Simulation summary

We ran r²SCAN on TlAgSO4 [P63] and found that its distance to the next valence band is 0.00 eV. We ran r²SCAN+rVV10 on C7H5AlCl2O2 [P-1] and found that its distance to the next valence band is 0.09 eV. We ran r²SCAN on BaSi(BO3)2 [R-3] and found that its distance to the next valence band is 0.34 eV. We ran r²SCAN+rVV10 on monoclinic BaAs2P [C2/m] and found that its distance to the next valence band is 0.53 eV. When monoclinic RbInP2S7 [C2] is calculated with r²SCAN+rVV10, the distance to the next valence band is 0.22 eV. We ran r²SCAN+rVV10 on C12H18O4 [P-1] and found that its distance to the next valence band is 0.00 eV. We ran r²SCAN+rVV10 on orthorhombic Rb2NiS2 [Immm] and found that its distance to the next valence band is 0.69 eV. When Sr2Zn2AsP2 [C2/m] is calculated with r²SCAN, the distance to the next valence band is 0.60 eV.